{"compound": "Ag2Al2SeS3", "space_group": "#5", "method": "B3LYP", "theoretical electronic band gap [eV]": 3.12}
{"compound": "orthorhombic SiAs2", "method": "DD-RSH-CAM with spin-orbit coupling", "theoretical electronic band gap [eV]": 1.52}
{"compound": "Y2Zn3", "space_group": "Cmcm", "method": "DFT-PBEsol", "theoretical electronic band gap [eV]": 0.00}
{"compound": "RuTeSe", "space_group": "#198", "method": "DFT (r2SCAN)", "theoretical electronic band gap [eV]": 0.56}
{"compound": "thortveitite-type Cd2As2O7", "method": "PBE0", "theoretical electronic band gap [eV]": 4.46}
{"compound": "Sc3GaO6", "space_group": "#148", "method": "r2SCANh", "theoretical electronic band gap [eV]": 5.95}
{"compound": "Cd4ZnTe5", "space_group": "#160", "method": "hybrid DFT (HSE06)", "theoretical electronic band gap [eV]": 1.51, "measured": "Cd0.8Zn0.2Te (alloy, F-43m): optical gap 1.57 eV (300 K, transmission cut-on energy, optical transmission)"}
{"compound": "Te2O5", "space_group": "#4", "method": "hybrid DFT (HSE06)", "theoretical electronic band gap [eV]": 3.17}
{"compound": "NiGeTeO6", "space_group": "#149", "method": "r2SCAN+U", "theoretical electronic band gap [eV]": 2.88}
{"compound": "MgTiF6", "space_group": "R-3", "method": "hybrid DFT (HSE06)", "theoretical electronic band gap [eV]": 7.16}
{"compound": "rocksalt MgO", "method": "hybrid DFT (HSE06)", "theoretical electronic band gap [eV]": 6.54, "measured": "band gap 8.0 eV (probably optical gap)"}
{"compound": "HfSe5", "space_group": "Cmcm", "method": "vdW-DF3-opt2", "theoretical electronic band gap [eV]": 0.00}
{"compound": "wurtzite ZnSe", "method": "an optimally tuned hybrid with spin-orbit coupling", "theoretical electronic band gap [eV]": 2.78, "measured": "band gap 2.8 eV (wurtzite)"}
{"compound": "K3Se2S", "space_group": "P-62m", "method": "hybrid DFT (HSE06)", "theoretical electronic band gap [eV]": 1.73}
{"compound": "wolframite-type ScTaO4", "method": "DFT (r2SCAN)", "theoretical electronic band gap [eV]": 4.66}
{"compound": "BeTe", "space_group": "#216", "method": "an optimally tuned hybrid with spin-orbit coupling", "theoretical electronic band gap [eV]": 2.78, "measured": "band gap 2.8 eV (zinc blende, 300 K, indirect, optical reflection)"}
{"compound": "PdAuPb4", "space_group": "#97", "method": "DFT (r2SCAN)", "theoretical electronic band gap [eV]": 0.00}
{"compound": "Sr3Ta2O8", "space_group": "I41/a", "method": "hybrid DFT (HSE06)", "theoretical electronic band gap [eV]": 5.75}
{"compound": "LiBeAs", "space_group": "#129", "method": "hybrid DFT (HSE06)", "theoretical electronic band gap [eV]": 1.56}
{"compound": "Al2GeO5", "space_group": "#141", "method": "DFT (r2SCAN)", "theoretical electronic band gap [eV]": 4.67}
{"compound": "Cu2CdGeTe2S2", "space_group": "#5", "method": "DFT (r2SCAN)", "theoretical electronic band gap [eV]": 0.41}
{"compound": "KLi2BO3", "space_group": "#62", "method": "r2SCAN+rVV10", "theoretical electronic band gap [eV]": 4.91}
{"compound": "Sc7In3", "space_group": "#65", "method": "r2SCAN+rVV10", "theoretical electronic band gap [eV]": 0.00}
{"compound": "TaTe3", "space_group": "#63", "method": "rev-vdW-DF2", "theoretical electronic band gap [eV]": 0.00}